According to WC, Al2Mo3 (P4/mbm) has a density of states within about 0.2 eV of the Fermi level of 0.840 states/eV per atom. At the DFT-r2SCAN level, bcc palladium shows a density of states within about 0.2 eV of the Fermi level of 1.187 states/eV per atom and a mean Fermi velocity of 5.076 10⁵ m/s. At the DFT-PBEsol level, uranium dialuminide (UAl2) (Fd-3m) shows a density of states within about 0.2 eV of the Fermi level of 1.757 states/eV per atom, a spin polarisation near the Fermi level of 33.79 % and a largest spin moment on one atom of 1.930 μB. According to DFT (LDA), C11b PdTi2 (uniaxial [001] strain of +1.5%) has a density of states within about 0.2 eV of the Fermi level of 0.688 states/eV per atom and a mean Fermi velocity of 3.884 10⁵ m/s. According to vdW-DF, SnPd5Ge (P4/mmm) has a density of states within about 0.2 eV of the Fermi level of 0.183 states/eV per atom. At the r²SCAN+rVV10 level, CoTaSc2 (Imm2) (+1% isotropic strain within the (010) plane) shows a density of states within about 0.2 eV of the Fermi level of 0.705 states/eV per atom, a mean Fermi velocity of 3.128 10⁵ m/s, an energy relative to the unstrained cell of 2.594 meV/atom and a mean in-plane stress, positive in tension of 2.399 GPa. At the r²SCAN+rVV10 level, Cu2NiSn (P4/mmm) (-3% uniaxial strain along [110]) shows a density of states within about 0.2 eV of the Fermi level of 0.395 states/eV per atom, a mean Fermi velocity of 7.736 10⁵ m/s and a uniaxial stress, positive in tension of -6.896 GPa. At the HSEsol level, B2 RuGa (Pm-3m) (-0.75% biaxial strain in the (001) plane) shows a density of states within about 0.2 eV of the Fermi level of 0.527 states/eV per atom and a mean Fermi velocity of 8.273 10⁵ m/s.